Calculated properties

With MS0, we obtain for MgZnGa [I4mm] (remark: doubtful: it relaxed to a cell whose proportions differ from the given one's by over 8%) a computed energy gap of 0.0 eV.
With PBEsol+D3, we obtain for MgAgAlSe₃ [Cm] (-3% uniaxial strain parallel to [010]) a computed energy gap of 0.8 eV.
Calculations on epsilon-bismuth sesquioxide (under biaxial strain of -3.6% in the (001) plane, other dimensions fixed) with HSE06 hybrid DFT yield a computed energy gap of 2.9 eV. As measured, Bi2O3 (phase not stated) has a band gap of 2.8 eV (n-type).
Calculations on Ca₂GeF₈ [C2/m] (in the unit cell of Sr₂GeF₈) with WC yield a computed energy gap of 5.0 eV.
Calculations on KCdBiBr₆ [P312] with DD-RSH-CAM yield a computed energy gap of 5.4 eV.
Calculations on MgTiAu₄ [Cmmm] with HSE12 yield a computed energy gap of 0.0 eV.
Calculations on WRh [Pmma] with r²SCAN+SOC yield a computed energy gap of 0.0 eV. Experiment gives WRh (phase not stated) a band gap of 0 eV (a metal, no gap).
With HSE06 hybrid DFT, we obtain for LuCu₆Se₈ [Fm-3m] a computed energy gap of 0.0 eV.